Relaxed structures from a DFT study of Si on Al's site at the Al core of the 90° Shockley partial in AlAs (F-43m)

They can include metastable forms and reference structures, such as a clean host or a free molecule. Learned potentials proposed many of the starting structures, and made any amorphous part.

The defect in the dipole's cell (Al287As288Si, charge +3), relaxed in r2SCAN:
576
Lattice="19.6482 -19.728 0.0167 22.0094 19.728 -0.0284 0 0 16.0645" pbc="T T T"
As 10.992 -10.274 0.019
As 17.978 -10.269 0.01
As 24.9 -10.252 0.005
Al 27.209 -9.452 0.002
Al 13.322 -9.429 0.005
Al 20.3 -9.449 0.008
As 20.341 -6.987 0.013
As 27.231 -7.002 0.009
Al 8.614 -6.15 0.007
Al 15.718 -6.154 0.011
Al 22.66 -6.16 0.009
Al 29.539 -6.213 0.027
As 15.844 -3.692 0.015
As 22.791 -3.697 0.009
As 29.605 -3.747 0.021
Al 18.211 -2.872 0.017
Al 25.115 -2.865 -0.002
As 18.546 -0.426 0.036
Al 20.882 0.423 0.004
As 35.478 2.83 0.006
As 21.192 2.872 0.006
As 14.414 2.999 -0.004
Al 23.526 3.711 0
Al 16.704 3.761 0.005
As 30.653 6.111 0.037
As 16.754 6.197 0.012
As 23.636 6.168 0.002
Al 19.056 7.002 0.003
Al 25.967 6.981 0.005
Al 32.991 6.962 0.001
As 12.158 9.428 -0.01
As 26.001 9.446 -0.001
As 19.066 9.451 0.008
Al 14.463 10.223 0.03
Al 21.368 10.276 -0.004
Al 28.328 10.264 0.008
As 21.32 12.736 -0.011
As 28.302 12.737 -0.013
Al 16.723 13.483 -0.003
Al 23.625 13.553 -0.018
Al 30.637 3.629 0.099
As 14.432 12.666 0.076
Al 31.923 -3.019 0.232
Al 13.994 0.603 0.256
As 32.481 -0.611 0.744
Al 11.637 0.676 1.281
As 34.783 -0.618 1.747
As 12.23 -3.534 1.876
As 28.849 -0.475 1.944
Al 24.366 0.426 1.942
As 10.997 2.974 1.878
Al 6.482 3.765 1.936
As 16.982 -16.844 2.007
Al 19.29 -16.012 2.008
As 19.175 -13.557 2.012
As 26.072 -13.528 1.993
Al 14.478 -12.763 2.018
Al 21.48 -12.73 2.009
As 14.476 -10.278 2.015
As 21.452 -10.275 2.013
As 28.345 -10.289 2.001
Al 30.656 -9.519 2.012
Al 9.829 -9.42 2.029
Al 16.812 -9.45 2.02
Al 23.756 -9.445 2.013
As 30.645 -7.09 2.018
As 16.855 -6.978 2.029
As 23.79 -6.991 2.014
As 9.842 -6.92 2.013
Al 19.195 -6.163 2.023
Al 26.099 -6.183 2.012
Al 12.18 -6.052 1.962
As 5.008 -3.705 2.009
As 19.328 -3.699 2.032
As 26.196 -3.723 2.006
Al 35.151 -3.05 2.017
Al 7.335 -2.896 2.03
Al 21.671 -2.863 2.014
Al 28.503 -2.933 2.02
Al 14.691 -2.833 2.004
As 6.936 -0.435 1.982
As 22.009 -0.413 2.002
Al 4.546 0.424 1.979
Al 39.327 0.433 1.961
As 4.23 2.872 1.984
As 17.756 2.868 2.021
As 24.693 2.874 1.998
Al 34.2 3.582 2.018
Al 20.071 3.704 2.018
Al 27.061 3.676 2.004
Al 13.267 3.839 1.963
As 27.141 6.145 2.009
As 34.151 6.08 2.001
As 20.174 6.16 2.013
As 13.305 6.257 2.006
Al 8.723 7.004 1.957
Al 15.621 7.005 2.019
Al 22.487 6.993 2.01
Al 29.487 6.951 2.048
As 15.618 9.441 2.035
As 29.515 9.44 2.018
As 22.518 9.454 2.007
Al 17.916 10.258 2.017
Al 24.835 10.273 2.005
As 17.871 12.709 2.016
As 24.801 12.738 1.994
Al 20.16 13.546 2
Al 27.119 13.555 1.995
As 20.04 16.006 1.983
Al 22.324 16.845 1.975
As 22.007 19.303 1.97
Al 32.936 -6.306 2.125
As 15.186 -0.424 2.124
Al 17.496 0.416 2.073
As 31.768 2.78 2.154
As 32.892 -3.871 2.268
Al 31.08 0.411 2.478
As 11.491 -0.327 3.701
Al 11.127 -2.783 3.949
As 38.127 -0.423 3.912
Al 27.699 0.414 3.9
Al 35.743 0.418 3.882
Al 9.941 3.782 3.913
As 20.451 -16.853 4.013
Al 22.738 -16.013 4.012
As 15.679 -13.563 4.021
As 22.632 -13.564 4.016
Al 18.004 -12.738 4.019
Al 24.922 -12.731 4.01
As 10.991 -10.281 4.032
As 17.98 -10.277 4.022
As 24.889 -10.288 4.016
Al 20.301 -9.455 4.021
Al 27.191 -9.493 4.008
Al 13.313 -9.405 4.012
As 27.188 -7.057 4.017
As 20.343 -6.995 4.024
As 13.334 -6.905 3.993
Al 29.503 -6.338 4.026
Al 22.66 -6.164 4.021
Al 8.671 -6.071 4.024
Al 15.698 -6.129 4.035
As 29.492 -3.921 4.01
As 36.288 -3.772 4.047
As 22.786 -3.706 4.019
As 8.687 -3.549 4.013
Al 3.793 -2.893 4.013
Al 18.184 -2.858 4.036
Al 25.105 -2.88 4.011
As 3.471 -0.431 3.998
As 25.395 -0.425 3.983
Al 1.131 0.424 3.988
Al 20.902 0.421 4.038
Al 7.586 0.643 4.004
As 28.213 2.836 4.034
As 14.302 2.887 3.974
As 21.203 2.871 4.02
As 35.458 2.859 4.005
As 7.627 3.024 3.984
Al 16.628 3.697 4.017
Al 23.537 3.706 4.009
Al 37.798 3.703 3.981
As 9.87 6.213 3.97
As 16.721 6.152 4.027
As 23.646 6.169 4.013
Al 12.168 7.031 4.012
Al 19.032 6.975 4.02
Al 25.977 6.99 4.014
Al 32.991 6.953 4.016
As 19.057 9.43 4.02
As 12.152 9.458 4.021
As 26.018 9.463 4.01
Al 21.36 10.266 4.015
Al 28.348 10.294 4.019
As 21.318 12.727 4.007
As 28.348 12.784 4.001
Al 16.726 13.5 4.033
Al 23.622 13.549 4.001
As 23.501 16.012 3.985
Al 18.884 16.85 3.982
As 15.794 -3.657 4.051
As 18.544 -0.412 4.102
Al 13.968 0.436 4.057
As 30.648 6.105 4.08
Al 14.471 10.214 4.05
As 14.45 12.646 4.093
Al 30.623 3.623 4.15
Al 31.702 -3.044 4.271
As 31.185 -0.626 4.805
As 28.873 -0.623 5.78
Al 10.969 0.657 5.83
As 34.809 -0.481 5.921
Al 39.309 0.424 5.928
As 16.967 -16.85 6.018
Al 19.283 -16.021 6.021
As 19.168 -13.564 6.028
As 26.077 -13.52 6.025
Al 14.511 -12.719 6.029
Al 21.477 -12.74 6.027
As 21.446 -10.284 6.03
As 28.346 -10.271 6.018
As 14.488 -10.244 6.02
Al 23.75 -9.458 6.024
Al 30.654 -9.491 6.048
Al 9.827 -9.425 6.041
Al 16.825 -9.441 6.028
As 16.866 -6.977 6.028
As 23.776 -7.007 6.03
As 9.838 -6.926 6.035
Al 19.204 -6.163 6.031
Al 26.085 -6.216 6.027
Al 12.181 -6.082 6.021
As 26.157 -3.765 6.026
As 5.019 -3.703 6.016
As 19.336 -3.704 6.03
As 12.235 -3.578 6.016
Al 28.466 -3.042 6.008
Al 7.345 -2.886 6.004
Al 21.677 -2.868 6.028
Al 35.128 -2.944 6.036
As 6.924 -0.419 6.045
As 22.019 -0.42 6.036
Al 4.55 0.432 6.009
Al 24.345 0.438 6.01
As 4.241 2.879 6.001
As 17.734 2.87 6.03
As 24.676 2.884 6.023
As 11.01 3.035 5.982
Al 20.062 3.697 6.022
Al 27.032 3.699 6.02
Al 34.278 3.696 6.048
Al 6.493 3.774 6.036
Al 13.337 3.795 6.01
As 13.305 6.223 6.016
As 20.173 6.157 6.027
As 27.131 6.162 6.029
As 34.198 6.16 6.023
Al 8.723 7.022 5.984
Al 15.619 6.997 6.039
Al 22.489 6.988 6.02
As 22.521 9.451 6.021
As 29.509 9.454 6.034
Al 17.921 10.247 6.03
Al 24.839 10.271 6.018
As 17.883 12.695 6.029
As 24.806 12.739 6.008
Al 20.165 13.555 6.013
Al 27.125 13.556 6.007
As 20.046 16.018 5.993
Al 22.333 16.855 5.992
As 22.025 19.315 5.962
As 30.644 -7.059 6.056
Al 32.947 -6.295 6.113
Al 14.65 -2.799 6.07
Al 17.334 0.432 6.08
Al 29.474 6.973 6.065
As 15.618 9.435 6.057
As 32.911 -3.857 6.198
As 14.897 -0.334 6.194
As 31.947 2.833 6.172
Al 32.596 0.455 6.487
As 10.242 -0.446 7.844
Al 27.939 0.418 7.916
Al 35.965 0.399 7.88
As 20.452 -16.854 8.026
Al 22.741 -16.017 8.032
As 15.681 -13.555 8.037
As 22.641 -13.561 8.031
Al 18.005 -12.732 8.038
Al 24.924 -12.699 8.029
As 17.978 -10.269 8.039
As 24.904 -10.255 8.032
Al 13.321 -9.426 8.035
Al 20.3 -9.449 8.038
Al 27.211 -9.45 8.027
As 20.341 -6.987 8.042
As 27.231 -7 8.037
As 13.359 -6.941 8.018
Al 8.613 -6.152 8.047
Al 15.715 -6.151 8.036
Al 22.661 -6.16 8.038
As 36.282 -3.793 8.023
As 8.532 -3.68 8.046
As 15.842 -3.687 8.031
As 22.792 -3.698 8.038
Al 3.827 -2.874 8.036
Al 10.869 -2.861 7.964
Al 18.21 -2.869 8.04
Al 25.115 -2.866 8.028
As 18.538 -0.422 8.034
As 25.553 -0.42 7.957
As 38.272 -0.434 7.962
Al 1.146 0.424 8.012
Al 20.877 0.425 8.02
As 35.479 2.832 8.037
As 7.647 2.917 8.012
As 21.191 2.874 8.033
As 28.244 2.857 8.005
As 14.418 3.024 8.043
Al 23.526 3.712 8.029
Al 37.802 3.711 8.01
Al 9.886 3.833 8.011
Al 16.71 3.771 8.049
As 16.763 6.208 8.048
As 23.636 6.17 8.034
As 9.866 6.253 7.995
Al 12.178 7.018 8.029
Al 19.064 7.01 8.039
Al 25.967 6.983 8.038
Al 32.99 6.964 8.034
As 12.163 9.445 8.029
As 26.002 9.449 8.032
As 19.074 9.459 8.041
Al 21.376 10.286 8.03
Al 28.328 10.266 8.042
As 21.332 12.747 8.023
As 28.303 12.739 8.024
Al 16.727 13.489 8.03
Al 23.638 13.567 8.018
As 23.527 16.031 8.001
Al 18.889 16.831 8.005
As 10.99 -10.271 8.053
Al 29.54 -6.213 8.058
As 29.605 -3.747 8.053
As 3.526 -0.413 8.055
Al 7.971 0.48 8.076
Al 30.637 3.629 8.131
As 30.653 6.112 8.07
Al 14.469 10.233 8.067
As 14.435 12.674 8.11
Al 31.923 -3.019 8.264
Al 13.984 0.635 8.346
As 32.479 -0.61 8.776
Al 11.673 0.661 9.506
As 34.782 -0.616 9.777
As 12.265 -3.561 9.934
As 16.986 -16.841 10.035
Al 19.295 -16.011 10.036
As 19.177 -13.556 10.04
As 26.072 -13.519 10.027
Al 14.478 -12.762 10.048
Al 21.483 -12.73 10.038
As 14.476 -10.277 10.045
As 21.453 -10.275 10.042
As 28.34 -10.26 10.036
Al 16.813 -9.449 10.049
Al 23.757 -9.445 10.041
As 23.789 -6.991 10.044
Al 26.098 -6.182 10.041
Al 12.192 -6.069 10.007
As 26.195 -3.722 10.037
Al 35.152 -3.047 10.049
Al 21.671 -2.862 10.042
Al 14.72 -2.834 10.036
As 28.847 -0.475 9.977
As 22.007 -0.411 10.021
Al 24.365 0.427 9.969
Al 39.335 0.436 9.98
As 4.235 2.872 10.023
As 24.693 2.875 10.027
As 10.986 2.976 9.979
Al 34.199 3.583 10.049
Al 20.083 3.708 10.049
Al 27.062 3.677 10.035
Al 6.48 3.771 9.998
Al 13.26 3.837 10.019
As 27.142 6.147 10.041
As 34.151 6.08 10.032
As 20.183 6.165 10.048
As 13.31 6.258 10.05
Al 8.711 7.04 10
Al 22.494 7 10.044
As 22.526 9.462 10.04
Al 17.92 10.261 10.05
Al 24.843 10.285 10.039
As 17.874 12.713 10.048
As 24.816 12.754 10.029
Al 20.164 13.55 10.032
Al 27.135 13.582 10.034
As 20.046 16.01 10.013
Al 22.331 16.85 10.006
As 22.019 19.307 9.978
Al 30.658 -9.51 10.05
Al 9.83 -9.415 10.065
As 30.646 -7.082 10.053
As 16.855 -6.977 10.055
As 9.846 -6.914 10.054
Al 19.195 -6.161 10.051
As 5.043 -3.673 10.052
As 19.328 -3.697 10.056
Al 28.502 -2.933 10.051
Al 7.364 -2.809 10.082
As 15.25 -0.433 10.144
Al 4.67 0.436 10.074
Al 17.539 0.413 10.091
As 17.775 2.869 10.053
Al 15.625 7.007 10.056
Al 29.487 6.953 10.081
As 15.621 9.444 10.07
As 29.517 9.443 10.051
Al 32.938 -6.301 10.16
As 7.083 -0.339 10.194
As 31.767 2.781 10.186
As 32.892 -3.867 10.302
Al 31.078 0.411 10.51
As 11.755 -0.358 11.832
As 38.127 -0.422 11.931
Al 27.695 0.414 11.932
Al 35.743 0.418 11.909
As 20.444 -16.85 12.044
Al 22.733 -16.01 12.044
As 22.628 -13.561 12.047
Al 18.005 -12.737 12.048
Al 24.917 -12.724 12.042
As 24.885 -10.281 12.049
Al 27.185 -9.479 12.045
Al 13.317 -9.413 12.048
As 13.343 -6.917 12.035
As 29.491 -3.917 12.043
As 22.783 -3.703 12.05
Al 3.789 -2.882 12.044
Al 25.103 -2.879 12.043
Al 11.16 -2.783 11.994
As 3.446 -0.427 12.006
As 25.39 -0.423 12.014
Al 1.12 0.427 12.004
As 14.339 2.873 12.001
As 35.458 2.86 12.035
As 7.585 3.03 12.03
Al 23.545 3.709 12.04
Al 37.799 3.704 12.01
Al 9.862 3.847 11.967
As 23.652 6.172 12.045
As 9.865 6.267 12.004
Al 25.981 6.995 12.046
Al 32.991 6.952 12.048
As 26.024 9.469 12.043
Al 21.361 10.268 12.048
As 21.318 12.728 12.039
As 28.359 12.796 12.036
Al 23.622 13.552 12.033
As 23.5 16.012 12.017
Al 18.883 16.851 12.011
As 15.679 -13.562 12.051
As 10.993 -10.282 12.065
As 17.98 -10.275 12.052
Al 20.302 -9.453 12.051
As 20.342 -6.992 12.055
As 27.185 -7.046 12.052
Al 29.501 -6.333 12.06
Al 22.66 -6.163 12.052
Al 15.705 -6.135 12.067
Al 8.681 -6.043 12.064
As 36.288 -3.771 12.078
As 15.812 -3.666 12.082
As 8.703 -3.514 12.065
Al 18.197 -2.858 12.067
As 18.575 -0.415 12.129
Al 14.106 0.419 12.124
Al 20.922 0.422 12.068
As 28.212 2.836 12.066
As 21.214 2.873 12.052
Al 16.649 3.699 12.051
As 30.649 6.105 12.112
As 16.728 6.152 12.06
Al 12.17 7.037 12.051
Al 19.036 6.977 12.054
As 19.058 9.431 12.053
As 12.156 9.464 12.057
Al 14.473 10.217 12.084
Al 28.354 10.304 12.051
As 14.452 12.649 12.126
Al 16.727 13.501 12.065
Al 30.623 3.622 12.182
Al 31.701 -3.042 12.304
Al 8.041 0.657 12.309
As 31.184 -0.624 12.838
Si 10.326 0.663 13.425
As 28.871 -0.621 13.813
As 10.965 2.915 13.938
As 16.96 -16.851 14.049
As 5.002 -3.714 14.044
Al 28.465 -3.04 14.041
Al 7.309 -2.844 14.042
As 34.813 -0.481 13.951
Al 4.466 0.43 14.038
Al 24.346 0.438 14.046
Al 39.295 0.422 13.953
As 4.215 2.884 14.038
Al 13.299 3.709 14.021
Al 6.468 3.787 14.046
As 13.281 6.158 14.041
Al 8.707 7.037 14.015
Al 24.837 10.267 14.05
As 24.8 12.732 14.04
Al 20.157 13.547 14.044
Al 27.117 13.552 14.037
As 20.036 16.011 14.023
Al 22.321 16.85 14.019
As 22 19.31 13.974
Al 19.275 -16.02 14.051
As 19.165 -13.563 14.06
As 26.061 -13.507 14.063
Al 14.513 -12.723 14.062
Al 21.473 -12.737 14.057
As 21.443 -10.281 14.062
As 28.339 -10.258 14.054
As 14.491 -10.249 14.056
Al 23.748 -9.455 14.058
Al 30.651 -9.489 14.08
Al 9.829 -9.424 14.072
Al 16.827 -9.442 14.062
As 30.643 -7.057 14.089
As 16.869 -6.978 14.064
As 23.774 -7.004 14.063
As 9.844 -6.925 14.066
Al 32.946 -6.294 14.145
Al 19.205 -6.162 14.065
Al 26.083 -6.213 14.064
Al 12.189 -6.086 14.059
As 26.155 -3.763 14.061
As 19.338 -3.703 14.068
As 12.26 -3.586 14.052
Al 21.679 -2.866 14.063
Al 35.129 -2.944 14.067
Al 14.679 -2.808 14.105
As 6.746 -0.429 14.058
As 22.021 -0.418 14.077
Al 17.394 0.421 14.123
As 17.753 2.865 14.062
As 24.678 2.884 14.058
Al 20.074 3.697 14.056
Al 27.033 3.7 14.053
Al 34.279 3.694 14.08
As 20.176 6.156 14.059
As 27.133 6.163 14.061
As 34.2 6.159 14.054
Al 15.595 6.966 14.068
Al 22.491 6.987 14.053
Al 29.475 6.973 14.096
As 15.606 9.411 14.088
As 22.52 9.448 14.053
As 29.511 9.455 14.065
Al 17.909 10.234 14.062
As 17.876 12.684 14.06
As 32.911 -3.856 14.23
As 15.002 -0.361 14.244
As 31.947 2.833 14.204
Al 32.598 0.455 14.519
As 10.189 -0.379 15.625
Al 10.848 -2.808 15.937
Al 27.939 0.419 15.95
Al 35.965 0.397 15.915
As 25.553 -0.419 15.993
As 38.273 -0.435 15.998
Al 1.078 0.418 16.043
Al 7.896 0.451 15.988
As 7.617 2.897 16.018
As 28.244 2.857 16.039
Al 37.8 3.709 16.045
Al 9.861 3.788 15.966
As 9.86 6.216 16
Al 12.168 6.997 16.043
As 23.503 16.015 16.031
Al 18.885 16.828 16.037
As 20.435 -16.854 16.061
Al 22.723 -16.011 16.058
As 15.681 -13.557 16.072
As 22.631 -13.557 16.067
Al 18.005 -12.732 16.072
Al 24.915 -12.695 16.063
As 13.362 -6.944 16.056
As 36.279 -3.797 16.055
As 8.528 -3.676 16.057
Al 3.797 -2.89 16.054
As 3.418 -0.436 16.06
